Computed values

* In$_{5}$P$_{3}$S$_{3}$ [Cm]: r²SCAN volume per atom 26 Å³/atom
* double perovskite InBa$_{2}$SbO$_{6}$: a fit to the RPA's screening (on r2SCAN's bands) range-separation parameter of the model dielectric function 1.44 Å⁻¹